First-principles data

r2SCAN meta-GGA predicts that Zn3InScO6 [R3m] has an orientationally averaged effective hole mass (harmonic average) of 1.282 mₑ.
GLLB-SC gives Cd3ZnTe4 [P3m1] an orientationally averaged effective hole mass (harmonic average) of 0.240 mₑ.
vdW-DF-cx gives YAlO3 (yttrium monoaluminate) [I4/mcm] (remark: doubtful) an orientationally averaged effective hole mass (harmonic average) of 0.970 mₑ.
DFT (PBE) predicts that Cd4ZnTe5 [Imm2] ((001) biaxial strain, ε = -3%) has an orientationally averaged effective hole mass (harmonic average) of 0.143 mₑ, a total energy per atom referenced to zero strain of 8.574 meV/atom and an avg. in-plane stress (+ = tension) of -1.349 GPa.
DFT (PBEsol) gives La2ZnTiO6 [R-3] (-3% biaxial strain in the (0001) plane, other dimensions held) an orientationally averaged effective hole mass (harmonic average) of 0.816 mₑ, a total energy per atom referenced to zero strain of 32.01 meV/atom and an avg. in-plane stress (+ = tension) of -14.68 GPa.
DFT-LDA predicts that Al4Se3S [P3m1] has an orientationally averaged effective hole mass (harmonic average) of 0.406 mₑ.
GLLB-SC gives Cd5HgS6 [P3m1] (shear strain of +3.38% between the [0001] and [11-20] directions) an orientationally averaged effective hole mass (harmonic average) of 0.416 mₑ.
DFT (PBEsol) gives Hf3ZrO8 [P1] (shear strain of +4.5% between the [010] and [001] directions) (remark: doubtful) an orientationally averaged effective hole mass (harmonic average) of 2.742 mₑ.
r²SCAN+rVV10 predicts that Hf2SnO6 [P-3m1] has an orientationally averaged effective hole mass (harmonic average) of 0.959 mₑ.
r2SCAN meta-GGA gives AlGa3P4 [P-43m] an orientationally averaged effective hole mass (harmonic average) of 0.261 mₑ.
revPBE+D3(BJ) predicts that CsSrCl3 (cesium strontium chloride) [P1] (at the lattice parameters of CsSrBr3) (remark: doubtful) has an orientationally averaged effective hole mass (harmonic average) of 3.324 mₑ.
r2SCAN meta-GGA predicts that TiGeN2O [Cm] (+1.5% shear strain between [001] and [010]) has an orientationally averaged effective hole mass (harmonic average) of 1.371 mₑ, a total energy per atom referenced to zero strain of 0.271 meV/atom and a shear stress of 0.414 GPa.
DFT (PBE) predicts that HfTiZr2O8 [I-42m] (+3% biaxial strain in the (100) plane) has an orientationally averaged effective hole mass (harmonic average) of 1.751 mₑ.
vdW-DF2 predicts that Si3GeO8 [C2/m] has an orientationally averaged effective hole mass (harmonic average) of 1.388 mₑ.
DFT (PBE) gives HfSi3C4 [P-4m2] (remark: doubtful) an orientationally averaged effective hole mass (harmonic average) of 0.744 mₑ.
DFT-LDA gives ScAlTa2O8 [Imm2] an orientationally averaged effective hole mass (harmonic average) of 2.076 mₑ.
MS2 predicts that B5P3As2 [R3m] has an orientationally averaged effective hole mass (harmonic average) of 0.291 mₑ.
DFT (PBEsol) gives Li2TaNbO6 [R3] (+2.4% uniaxial strain along [11-20]) an orientationally averaged effective hole mass (harmonic average) of 2.063 mₑ, a total energy per atom referenced to zero strain of 3.189 meV/atom and a uniaxial stress (tension positive) of 4.402 GPa.
DFT (PBE) gives MgO [Fm-3m] (-1.5% uniaxial strain along [111]) an orientationally averaged effective hole mass (harmonic average) of 0.854 mₑ, a total energy per atom referenced to zero strain of 2.276 meV/atom and a uniaxial stress (tension positive) of -4.858 GPa.
DFT (PBE) predicts that Ta3NbO10 [Pmm2] ((100) biaxial strain, ε = +2%) has an orientationally averaged effective hole mass (harmonic average) of 1.952 mₑ, a total energy per atom referenced to zero strain of 12.69 meV/atom and an avg. in-plane stress (+ = tension) of 7.509 GPa.
vdW-DF-cx gives KLaSn2O6 [P4/mmm] (remark: doubtful) an orientationally averaged effective hole mass (harmonic average) of 1.886 mₑ.
rSCAN gives SnO [Pmn21] (+1% uniaxial strain along [001]) an orientationally averaged effective hole mass (harmonic average) of 0.853 mₑ.
PBE+D3(BJ) gives a sheet of Sb4Se3Te3 (+3% biaxial strain in its plane) an orientationally averaged effective hole mass (harmonic average) of 0.990 mₑ, a total energy per atom referenced to zero strain of 13.78 meV/atom and a mean in-plane stress (σ_xx + σ_yy)/2 (negative in compression) of 2.339 N/m.
DFT (PBEsol) predicts that Sc2InAl2N5 [C2/m] ((010) in-plane biaxial strain of +1%, no out-of-plane cell relaxation) has an orientationally averaged effective hole mass (harmonic average) of 0.588 mₑ, a total energy per atom referenced to zero strain of 3.026 meV/atom and an avg. in-plane stress (+ = tension) of 4.905 GPa.
DFT-LDA gives beta-bismuth(I) iodide (+1% strain applied along the [100] axis) an orientationally averaged effective hole mass (harmonic average) of 0.727 mₑ.
DFT (PBE) gives a two-dimensional structure of SnSe (stannous selenide) (remark: doubtful: the cell's symmetry or starting geometry may have kept it from a lower structure) an orientationally averaged effective hole mass (harmonic average) of 0.090 mₑ and a mean in-plane stiffness (2D Young's modulus) of 47.46 N/m.
DFT (PBEsol) predicts that M'-lutetium orthotantalate [P2/c] (+1% strain applied along the [010] axis) has an orientationally averaged effective hole mass (harmonic average) of 2.067 mₑ, a total energy per atom referenced to zero strain of 0.283 meV/atom and a uniaxial stress (tension positive) of 1.069 GPa.
DFT (PBE) gives SnSiO4 [F-43m] (remark: doubtful) an orientationally averaged effective hole mass (harmonic average) of 2.553 mₑ.
GLLB-SC gives Ge4SSe3 [Pm] (+1% strain along [001], no Poisson relaxation) (remark: doubtful) an orientationally averaged effective hole mass (harmonic average) of 0.633 mₑ.
DFT (PBE) gives HfZr3O8 [R-3m] an orientationally averaged effective hole mass (harmonic average) of 0.709 mₑ.
optB88-vdW predicts that K2PdCl4 (potassium chloropalladite) [P4/mmm] (remark: doubtful) has an orientationally averaged effective hole mass (harmonic average) of 2.709 mₑ.
r²SCAN+D3(BJ) gives Al4Te2SeS [P3] an orientationally averaged effective hole mass (harmonic average) of 0.352 mₑ.